DFT results

compound; symmetry; system; functional; remark; result
beta-silicon nitride; P6₃/m; Pd-for-Si substitution, charge -3, spin 1/2, about C1 symmetry, nucleus: Si with 4 N at 1.65 to 1.77 Å, 3.22 Å from the atom with the most spin; HSE06; -; "net spin on the atom (in its Voronoi cell) 0.006 electrons; net s spin on the atom (in its PAW sphere) -0.001 electrons; net p spin on the atom (in its PAW sphere) 0.001 electrons; net d spin on the atom (in its PAW sphere) 0.003 electrons"
baddeleyite (zirconium dioxide); -; complex of a Cl-for-O substitution and a Nb-for-Zr substitution, charge 0, spin 1, on the O site with 3 Zr at a mean 2.09 Å, about C1 symmetry, nucleus: Nb with 6 O at 2.11 to 2.24 Å and 1 Cl at 2.36 Å, part of the defect and with the most spin; r2SCAN on HSE06 geometries; -; net spin on the atom (in its Voronoi cell) 1.368 electrons
diamond cubic silicon; Fd3̄m; complex of a substitutional Zn impurity and a Na interstitial, charge 0, spin 1/2, about Cs symmetry, nucleus: Si with 4 Si at 2.33 to 2.35 Å, 3.86 Å from the atom with the most spin; HSE06; probably depends on the cell's size; "net spin on the atom (in its Voronoi cell) 0.027 electrons; net s spin on the atom (in its PAW sphere) 0.001 electrons; net p spin on the atom (in its PAW sphere) 0.012 electrons; net d spin on the atom (in its PAW sphere) 0.001 electrons"
monoclinic hafnia; -; Tc-for-Hf substitution, charge -2, spin 1/2, about C1 symmetry, nucleus: Hf with 7 O at 2.03 to 2.27 Å, 3.13 Å from the atom with the most spin; HSE06; -; "net spin on the atom (in its Voronoi cell) 0.000 electrons; net d spin on the atom (in its PAW sphere) -0.001 electrons"
4H-silicon carbide; P6₃mc; complex of a F-for-C substitution and a Sc-for-Si substitution, 4H polytype, charge +1, spin 1/2, on the hexagonal site of C and the quasi-cubic site of Si, about Cs symmetry, nucleus: F with 2 Si at 1.88 to 1.89 Å and 1 Sc at 2.12 Å, part of the defect, 2.66 Å from the atom with the most spin; HSE06; -; "net spin on the atom (in its Voronoi cell) 0.108 electrons; net s spin on the atom (in its PAW sphere) 0.008 electrons; net p spin on the atom (in its PAW sphere) 0.031 electrons"
germanium-I; -; complex of a substitutional Bi impurity and a substitutional S impurity, at the measured lattice, charge 0, spin 1/2, about Cs symmetry, nucleus: Ge with 4 Ge at 2.45 Å, 6.22 Å from the atom with the most spin; HSE06; "this charge is never the stable one; sensitive to the k-mesh"; "net spin on the atom (in its Voronoi cell) 0.007 electrons; net s spin on the atom (in its PAW sphere) 0.002 electrons; net p spin on the atom (in its PAW sphere) 0.003 electrons"
ordered Hf₀.₅Zr₀.₅O₂; Pc; complex of an Y-for-Zr substitution and a vacancy on the O sublattice, polar orthorhombic phase, Hf and Zr in alternate (001) planes, charge 0, spin 1/2, on the O site with 1 Hf and 2 Zr at a mean 2.11 Å, about C1 symmetry, nucleus: Hf with 7 O at 2.04 to 2.27 Å, 3.52 Å from the atom with the most spin; HSE06; -; "net spin on the atom (in its Voronoi cell) 0.005 electrons; net d spin on the atom (in its PAW sphere) 0.004 electrons"
rutile SnO2; P42/mnm; Mn on Sn's site, charge -1, spin 2, about C2h symmetry, nucleus: Mn with 6 O at 1.95 to 2.12 Å, part of the defect and with the most spin; DD-PBE0 on HSE06 geometries; -; net spin on the atom (in its Voronoi cell) 3.807 electrons
A-type lanthana; -; complex of an Al-for-La substitution and an Y-for-La substitution, charge +1, spin 1/2, about C1 symmetry, nucleus: La with 7 O at 2.37 to 2.87 Å, 2.58 Å from the atom with the most spin; HSE06; a lower, rearranged state exists; "net spin on the atom (in its Voronoi cell) -0.005 electrons; net p spin on the atom (in its PAW sphere) -0.001 electrons; net d spin on the atom (in its PAW sphere) -0.003 electrons; net f spin on the atom (in its PAW sphere) -0.001 electrons"
zinc-blende GaAs; F-43m; Se on As's site next to a vacancy of Ga, charge -1, spin 1/2, about Cs symmetry, nucleus: As with 4 Ga at 2.45 to 2.47 Å, 4.16 Å from the atom with the most spin, mean of 2 alike; DD-PBE0 on HSE06 geometries; probably depends on the cell's size; net spin on the atom (in its Voronoi cell) 0.022 electrons
corundum (aluminum oxide); -; complex of a La-for-Al substitution and a Zr-for-Al substitution, charge -1, spin 1, about C1 symmetry, nucleus: La with 8 O at 2.16 to 3.06 Å, part of the defect, 2.79 Å from the atom with the most spin; r2SCAN on HSE06 geometries; -; net spin on the atom (in its Voronoi cell) 0.324 electrons
2H-aluminum nitride; -; complex of a Zn-for-Al substitution and a vacancy on the N sublattice, charge -1, spin 1/2, about Cs symmetry, nucleus: Al with 3 N at 1.88 to 1.91 Å, with the most spin; PBEsol on HSE06 geometries; -; net spin on the atom (in its Voronoi cell) 0.173 electrons